Calculated properties

Calculations on monoclinic ZnRhF5 in C2/c, monoclinic with HSE06 yield a high-frequency dielectric constant ε∞ of 2.77, a n of 1.66, a birefringence magnitude of 0.027, a reflectivity below the band gap of 0.062 and an electronic polarisability of 7.77 Å³ per formula unit.
With r2SCAN and r2SCAN+rVV10, we obtain for Cs2Pt3S4 in Fmmm a high-frequency dielectric constant ε∞ of 5.88, an ε_ion of 2.57, a n of 2.42, a birefringence magnitude of 0.565, a reflectivity below the band gap of 0.173 and an electronic polarisability of 34.9 Å³ per formula unit.
With r2SCAN and r2SCAN+rVV10, we obtain for monoclinic Ba6Te3Se2S in C2/m, monoclinic a high-frequency dielectric constant ε∞ of 5.09, an ε_ion of 6.85, a n of 2.26, a birefringence magnitude of 0.007, a reflectivity below the band gap of 0.149 and an electronic polarisability of 64.2 Å³ per formula unit.
With HSE06, we obtain for Ba6Y2Fe4O15 in P2/c a high-frequency dielectric constant ε∞ of 3.88, a n of 1.97, a birefringence magnitude of 0.038, a reflectivity below the band gap of 0.106 and an electronic polarisability of 52.0 Å³ per formula unit.
Calculations on monoclinic IrSiS in P21, monoclinic with r2SCAN yield a high-frequency dielectric constant ε∞ of 14.1, an ε_ion of 4.92, a n of 3.75, a birefringence magnitude of 0.074, a reflectivity below the band gap of 0.335 and an electronic polarisability of 9.21 Å³ per formula unit.
With r2SCAN, we obtain for tetragonal K3IO5 in P4/nmm, tetragonal (remark: has imaginary modes) a high-frequency dielectric constant ε∞ of 2.62, a n of 1.62, a birefringence magnitude of 0.078, a reflectivity below the band gap of 0.056, an electronic polarisability of 13.2 Å³ per formula unit and a wavenumber of the highest-lying longitudinal polar phonon of 845 cm-1.
With HSE06, we obtain for orthorhombic Ca3ZnAl4O10 in Pca21, orthorhombic a high-frequency dielectric constant ε∞ of 2.84, a n of 1.68, a birefringence magnitude of 0.007, a reflectivity below the band gap of 0.065 and an electronic polarisability of 20.8 Å³ per formula unit.
Calculations on beta-bismuth tantalate with r2SCAN yield a high-frequency dielectric constant ε∞ of 5.57, an ε_ion of 46.9, a n of 2.36, a birefringence magnitude of 0.108, a reflectivity below the band gap of 0.164 and an electronic polarisability of 11.8 Å³ per formula unit.
With r2SCAN, we obtain for La2YScS6 in P21/c a high-frequency dielectric constant ε∞ of 6.61, an ε_ion of 13.9, a n of 2.57, a birefringence magnitude of 0.062, a reflectivity below the band gap of 0.194 and an electronic polarisability of 37.5 Å³ per formula unit.
With HSE06, we obtain for monoclinic Mn2VO5 in C2/c, monoclinic a high-frequency dielectric constant ε∞ of 5.24, a n of 2.29, a birefringence magnitude of 0.232, a reflectivity below the band gap of 0.154 and an electronic polarisability of 13.8 Å³ per formula unit.
With HSE06, we obtain for monoclinic Zn2Pt3O8 in C2/m, monoclinic a high-frequency dielectric constant ε∞ of 5.55, a n of 2.35, a birefringence magnitude of 0.496, a reflectivity below the band gap of 0.163 and an electronic polarisability of 21.6 Å³ per formula unit.
Calculations on tetragonal Ag2CuVTe4 in P-42m, tetragonal with HSE06 yield a high-frequency dielectric constant ε∞ of 7.86, a n of 2.80, a birefringence magnitude of 0.165, a reflectivity below the band gap of 0.225 and an electronic polarisability of 38.7 Å³ per formula unit.
With r2SCAN, we obtain for hexagonal Y3CuSiS7 in P63, hexagonal a high-frequency dielectric constant ε∞ of 6.84, an ε_ion of 8.45, a n of 2.62, a birefringence magnitude of 0.060, a reflectivity below the band gap of 0.200 and an electronic polarisability of 38.1 Å³ per formula unit.
Calculations on Bi2Se2S in Pnma with HSE06 yield a high-frequency dielectric constant ε∞ of 13.5, a n of 3.68, a birefringence magnitude of 0.527, a reflectivity below the band gap of 0.328 and an electronic polarisability of 26.0 Å³ per formula unit.
With r2SCAN, we obtain for orthorhombic Ag2GeSiS4 in Pmn21, orthorhombic a high-frequency dielectric constant ε∞ of 7.30, an ε_ion of 15.2, a n of 2.70, a birefringence magnitude of 0.560, a reflectivity below the band gap of 0.211 and an electronic polarisability of 28.2 Å³ per formula unit.
Calculations on tetragonal Ga2SiSe in I-42d, tetragonal with HSE06 yield a high-frequency dielectric constant ε∞ of 10.3, a n of 3.21, a birefringence magnitude of 0.056, a reflectivity below the band gap of 0.276 and an electronic polarisability of 16.7 Å³ per formula unit.
Calculations on orthorhombic Mg3CrN4 in Pmn21, orthorhombic with HSE06 yield a high-frequency dielectric constant ε∞ of 5.11, a n of 2.26, a birefringence magnitude of 0.081, a reflectivity below the band gap of 0.149 and an electronic polarisability of 13.2 Å³ per formula unit.
Calculations on monoclinic AgSb2O6 in C2/m, monoclinic with HSE06 yield a high-frequency dielectric constant ε∞ of 5.09, a n of 2.26, a birefringence magnitude of 0.433, a reflectivity below the band gap of 0.149 and an electronic polarisability of 15.8 Å³ per formula unit.
With HSE06, we obtain for orthorhombic TiSnO4 in Cmmm, orthorhombic a high-frequency dielectric constant ε∞ of 4.78, a n of 2.19, a birefringence magnitude of 0.244, a reflectivity below the band gap of 0.139 and an electronic polarisability of 8.99 Å³ per formula unit.
With HSE06, we obtain for monoclinic lithium hexatitanate (Li2Ti6O13) in C2/m, monoclinic a high-frequency dielectric constant ε∞ of 4.24, a n of 2.06, a birefringence magnitude of 0.229, a reflectivity below the band gap of 0.120 and an electronic polarisability of 32.2 Å³ per formula unit.
Calculations on monoclinic CeCuS2 in P21/c, monoclinic with r2SCAN and PBEsol+U yield a high-frequency dielectric constant ε∞ of 9.85, an ε_ion of 11.2, a n of 3.14, a birefringence magnitude of 0.169, a reflectivity below the band gap of 0.267 and an electronic polarisability of 14.4 Å³ per formula unit.
With r2SCAN and r2SCAN+rVV10, we obtain for monoclinic BiSbTe3 in P21/m, monoclinic a high-frequency dielectric constant ε∞ of 22.1, an ε_ion of 49.8, a n of 4.70, a birefringence magnitude of 1.009, a reflectivity below the band gap of 0.421 and an electronic polarisability of 37.1 Å³ per formula unit.
With r2SCAN, we obtain for skutterudite IrP3 in Im-3 a high-frequency dielectric constant ε∞ of 12.8, an ε_ion of 3.09, a n of 3.58, a birefringence magnitude of 0.000, a reflectivity below the band gap of 0.317 and an electronic polarisability of 12.4 Å³ per formula unit.
Calculations on BaSnTeO6 in P-31c with r2SCAN yield a high-frequency dielectric constant ε∞ of 3.23, an ε_ion of 6.17, a n of 1.80, a birefringence magnitude of 0.128, a reflectivity below the band gap of 0.081 and an electronic polarisability of 14.6 Å³ per formula unit.